Calculated properties

monoclinic LiBe₂AsH₂ (space group P2₁/m)
functional: DFT-r2SCAN
nearest-neighbour Be–H distance: 1.48 Å
nearest-neighbour Li–H distance: 2.15 Å
nearest-neighbour Be–As distance: 2.26 Å

monoclinic In₂Sn₂Se₅ (space group C2/m)
functional: r²SCAN + SOC
SOC-induced valence-band spin splitting: 0.00 meV
k-linear spin-splitting coefficient of the valence band: 0.00 eV Å
energy separation of the spin-split conduction bands: 0.00 meV
conduction-band spin-splitting constant α: 0.00 eV Å

tetragonal SrCu₂SbAs (space group P4/nmm)
functional: DFT-r2SCAN
avg. Bader vol. (Sr): 18.6 Å3
avg. Bader vol. (Cu): 15.5 Å3
avg. Bader vol. (Sb): 30.2 Å3
avg. Bader vol. (As): 22.8 Å3

monoclinic Ca₂RhRuO₆ (space group P2₁/c)
functional: DFT-r2SCAN
rhodium 4d occupation number per atom: 7.2
DOS-weighted average of E − E_VBM over occupied Rh 4d states: -2.75 eV
ruthenium 4d occupation number per atom: 5.7
DOS-weighted average of E − E_VBM over occupied Ru 4d states: -4.50 eV
oxygen 2p occupation number per atom: 5.0
DOS-weighted average of E − E_VBM over occupied O 2p states: -3.69 eV